Simulation summary

transition-state theory on r2SCAN+rVV10 gives a single Co adatom on Mo(110) with Zr in a quarter of its top layer (remark: not checked against measurements; functionals disagree on its spin; the added element's arrangement is assumed) a rate constant k_hop(25 °C) per path, easiest direction of 7.6e-05 s⁻¹, a rate constant k_hop(100 °C) per path, easiest direction of 0.17 s⁻¹, a rate constant k_hop(250 °C) per path, easiest direction of 1200 s⁻¹ and a rate constant k_hop(400 °C) per path, easiest direction of 150000 s⁻¹.
HSE06 on r2SCAN geometries predicts that an H atom (neighbours Zn at 1.62 Å (which has 2 O), Zn at 1.69 Å (3 O); nearest O at 2.60 and 2.69 Å) at an O vacancy with one H 2.4 Å away (charge -1; as H on metal; the missing O was bonded to 1 Ga and 2 Zn; the metals nearest to the vacant site are Zn at 1.5 Å, Ga at 1.6 Å, Zn at 1.6 Å, Zn at 3.5 Å and Ga at 3.6 Å) in low-density a-InGaZnO₄ model with ρ = 5.24 g·cm⁻³ (remark: such values missed their lab check, which had only other elements; a learned potential made the glass; metals trap two of the electrons, and in HSE06 such forms are almost never as stable as charge +1) has a NQCC C_Q for ²H of 0.082 MHz and an electric-field-gradient (EFG) asymmetry η of 0.19.